Computed values

ωB97M-V//ωB97X-D3(BJ) run on gaseous Al(NH3), name: amminealuminium finished: Al 3p share of the extra electron's orbital in the fragmented anion = 100 %, root-mean-square radius of the extra electron's orbital in the fragmented anion = 2.7 Å
ωB97M-V//ωB97X-D3(BJ) run on gaseous AlH(NMe3), name: hydrido(trimethylamine)aluminium (remark: more diffuse functions might bind the anion more; the ion is at best metastable) finished: Al 3p share of the extra electron's orbital in the fragmented anion = 98 %, root-mean-square radius of the extra electron's orbital in the fragmented anion = 3.0 Å